Task: estimate the LDA on rescaled PBEsol geometries result for a large single-layer 2D island on the (111) terrace of Rh (elemental rhodium) (space group Fm3̄m) (unreconstructed, Wulff shape at 0 K from the A step (close-packed, with a square microfacet), the B step (close-packed, with a triangular microfacet) and the open step along [11-2]) (remark: the same calculation in r2SCAN+rVV10 missed its lab check).
Answer: ratio of total open [112̄] step length to island perimeter, L_open/L_tot 0.0 %